DFT results

We ran RPBE on r2SCAN geometries on osmium on the niobium site in Nb4N3 (space group #139) (the lowest of the inequivalent sites) (remark: not checked against measurements) and found that its Os impurity formation energy, referenced to bulk Os and bulk Nb is 2.89 eV. When S bound to the Nb vacancy in NbAl3 (space group #139) (S next to 8 Al, including the vacancy's formation, S taken from H2S with release of H2, removed Nb referred to the pure element) is calculated with r²SCAN (remark: not checked against measurements), the heat of solution without zero-point correction is 2.68 eV and the solution energy E_sol including zero-point energy is 2.59 eV. When molybdenum on the scandium site in ScAl (space group #221) (rich limits set by the pure elements or spontaneous vacancies, ignoring other compounds) is calculated with PBEsol on r2SCAN geometries (remark: not checked against measurements), the heat of solution of bulk molybdenum at the Sc-rich limit is 1.74 eV and the heat of solution of bulk molybdenum at the Al-rich limit is 0.80 eV. When Y on Ru's site in RuAl (space group Pm-3m) is calculated with optB86b-vdW on r2SCAN geometries (remark: not checked against measurements), the Y impurity formation energy, referenced to bulk Y and bulk Ru is 1.40 eV. We ran r2SCAN+rVV10 on rescaled r2SCAN geometries on Cl trapped at a vacancy of Si in Ti5Si3 (space group P63/mcm) (Cl next to 9 Ti and 2 Si, including the vacancy's formation, Cl taken from Cl2 gas, removed Si referred to the pure element) (remark: not checked against measurements) and found that its heat of solution without zero-point correction is 1.22 eV and its impurity solution energy after r2SCAN zero-point correction is 1.24 eV. When Nb on Mo's site in MoP (space group P-6m2) is calculated with optB86b-vdW on r2SCAN geometries (remark: not checked against measurements), the Nb impurity formation energy, referenced to bulk Nb and bulk Mo is -0.59 eV. We ran r²SCAN on chromium on the tantalum site in TaN (space group #189) (the lowest of the inequivalent sites) (remark: not checked against measurements; may not be converged with the cell's size) and found that its Cr impurity formation energy, referenced to bulk Cr and bulk Ta is 1.69 eV. When calcium on the titanium site in Ti3SiC2 (space group #194) (the lowest of the inequivalent sites) is calculated with PBEsol on r2SCAN geometries (remark: not checked against measurements), the Ca impurity formation energy, referenced to bulk Ca and bulk Ti is 3.23 eV. We ran RPBE on r2SCAN geometries on interstitial Ti in Mo2C (space group Pbcn) (remark: not checked against measurements) and found that its solution energy of Ti relative to bulk Ti is 4.24 eV. When silicon at an interstitial site in Ta4N3 (space group #139) (vacancy-ordered rock-salt structure) is calculated with PBEsol on r2SCAN geometries (remark: not checked against measurements), the solution energy of Si relative to bulk Si is 3.66 eV. We ran r²SCAN on molybdenum on the aluminum site in Ta2AlC (space group #194) (remark: not checked against measurements) and found that its Mo impurity formation energy, referenced to bulk Mo and bulk Al is 1.21 eV. When O bound to the Ti vacancy in RuTi (space group #221) (O next to 1 Ru and 4 Ti, one Ru atom moved from its own site to a site of Ti, including the vacancy's formation, O taken from O2 gas, removed Ti referred to the pure element) is calculated with r²SCAN (remark: not checked against measurements), the heat of solution without zero-point correction is 1.06 eV and the solution energy E_sol including zero-point energy is 1.10 eV. When beryllium on the titanium site in TiN (space group #225) (rich limits set by the pure elements or spontaneous vacancies, ignoring other compounds) is calculated with r²SCAN (remark: not checked against measurements), the heat of solution of bulk beryllium at the Ti-rich limit is 1.75 eV and the heat of solution of bulk beryllium at the N-rich limit is -0.47 eV. We ran RPBE on r2SCAN geometries on rhenium on the silicon site in RhSi (space group #62) (rich limits set by the pure elements or spontaneous vacancies, ignoring other compounds) (remark: not checked against measurements) and found that its heat of solution of bulk rhenium at the Rh-rich limit is 2.42 eV and its heat of solution of bulk rhenium at the Si-rich limit is 4.00 eV. We ran r2SCAN+rVV10 on r2SCAN geometries on an excess Ru atom in non-crystalline As2Se3 (charge +4, Fermi level at mid-gap, mean over cells' lowest sites) (remark: not checked against measurements; a learned potential made the glass; the guest binds to a flaw of the glass in some cells) and found that its solution energy referenced to bulk Ru is 2.72 eV and its solution energy relative to an isolated Ru atom is -3.95 eV. When aluminum on the silicon site in ZrSi2 (space group #63) (the lowest of the inequivalent sites) is calculated with r²SCAN (remark: not checked against measurements), the Al impurity formation energy, referenced to bulk Al and bulk Si is -0.11 eV. We ran RPBE on r2SCAN geometries on Hf on Si's site in NiSi2 (space group Fm-3m) (remark: not checked against measurements) and found that its Hf impurity formation energy, referenced to bulk Hf and bulk Si is 0.10 eV. When Cl trapped at a vacancy of Ir in IrO2 (space group P42/mnm) (Cl next to 4 O, including the vacancy's formation, Cl taken from Cl2 gas, removed Ir referred to the pure element) is calculated with PBEsol on rescaled r2SCAN geometries (remark: not checked against measurements), the heat of solution without zero-point correction is 4.99 eV and the impurity solution energy after r2SCAN zero-point correction is 5.02 eV. We ran optB86b-vdW on r2SCAN geometries on osmium on the silicon site in NbSi2 (space group #180) (rich limits set by the pure elements or spontaneous vacancies, ignoring other compounds) (remark: not checked against measurements) and found that its heat of solution of bulk osmium at the Nb-rich limit is 1.44 eV and its heat of solution of bulk osmium at the Si-rich limit is 2.24 eV. We ran r2SCAN on r2SCAN+rVV10 geometries on one HF molecule in GeS2 in the amorphous state (at one cell's lowest site, centred 3.04 Å from the nearest atom of the undisturbed glass, closest contacts H to S 2.14 Å and F to S 3.04 Å) (remark: not checked against measurements; a learned potential made the glass) and found that its insertion energy (from the gas phase, negative when bound) is -0.37 eV. When gold on the titanium site in TiSi (space group #62) (rich limits set by the pure elements or spontaneous vacancies, ignoring other compounds) is calculated with r²SCAN (remark: not checked against measurements), the heat of solution of bulk gold at the Ti-rich limit is 3.50 eV and the heat of solution of bulk gold at the Si-rich limit is 1.89 eV. We ran r2SCAN+rVV10 on rescaled r2SCAN geometries on Br bound to the Ni vacancy in NiSi (space group #62) (Br next to 5 Ni and 3 Si, one Si atom moved from its own site to a site of Ni, including the vacancy's formation, Br taken from Br2 gas, removed Ni referred to the pure element) (remark: not checked against measurements) and found that its heat of solution without zero-point correction is 5.41 eV and its impurity solution energy after r2SCAN zero-point correction is 5.43 eV. When cadmium on the nitrogen site in Ta2N (space group #162) (the lowest of the inequivalent sites, rich limits set by the pure elements or spontaneous vacancies, ignoring other compounds) is calculated with r²SCAN (remark: not checked against measurements), the heat of solution of bulk cadmium at the Ta-rich limit is 7.30 eV and the heat of solution of bulk cadmium at the N-rich limit is 10.39 eV. We ran PBE0-D3(BJ) on r2SCAN+rVV10 geometries on one triplet O2 molecule in amorphous La2Si2O7 (at one cell's lowest site, centred 1.63 Å from the nearest atom of the undisturbed glass, closest contact O to O 2.64 Å) (remark: not checked against measurements; a learned potential made the glass; bonds of the glass change; the search can miss sites where the gas takes an electron or reacts) and found that its insertion energy (from the gas phase, negative when bound) is 0.65 eV. When vacancy-trapped phosphorus in Ni (space group #225) (ferromagnetic, P next to 12 Ni, including the vacancy's formation, P taken from P2 gas) is calculated with PBEsol on rescaled RPBE geometries (remark: not checked against measurements), the heat of solution without zero-point correction is -2.51 eV and the energy of solution E_sol corrected for zero-point vibrations using RPBE frequencies is -2.50 eV. We ran r²SCAN on lanthanum on the molybdenum site in Mo3Si (space group #223) (remark: not checked against measurements) and found that its La impurity formation energy, referenced to bulk La and bulk Mo is 3.96 eV. When iridium on the nitrogen site in MoN (space group #62) is calculated with RPBE on r2SCAN geometries (remark: not checked against measurements; the perfect host can distort, which makes this less sure), the Ir impurity formation energy, referenced to bulk Ir and N2 is 5.67 eV. When manganese on the aluminum site in PtAl2 (space group #225) (rich limits set by the pure elements or spontaneous vacancies, ignoring other compounds) is calculated with RPBE on r2SCAN geometries (remark: not checked against measurements), the heat of solution of bulk manganese at the Pt-rich limit is -0.18 eV and the heat of solution of bulk manganese at the Al-rich limit is 1.14 eV. When an additional strontium atom in an amorphous SiBCN matrix containing 8% hydrogen (charge 0, mean over cells' lowest sites) is calculated with PBEsol on r2SCAN geometries (remark: not checked against measurements; the glass is a bond-switching model; the guest binds to a flaw of the glass in some cells; the glass settled further in some cells; this method may prefer other sites), the solution energy referenced to bulk Sr is -2.96 eV and the solution energy relative to an isolated Sr atom is -4.77 eV. We ran r²SCAN on V on Al's site in OsAl (space group Pm-3m) (remark: not checked against measurements) and found that its V impurity formation energy, referenced to bulk V and bulk Al is -0.54 eV. We ran PBEsol on r2SCAN geometries on titanium on the tantalum site in Ta2C (space group #164) (remark: not checked against measurements) and found that its Ti impurity formation energy, referenced to bulk Ti and bulk Ta is -0.10 eV. When an extra Nb atom in amorphous W4N (relaxed from the largest voids, mean over sites) is calculated with RPBE on r2SCAN geometries (remark: not checked against measurements; a learned potential made the glass), the solution energy referenced to bulk Nb is 0.39 eV.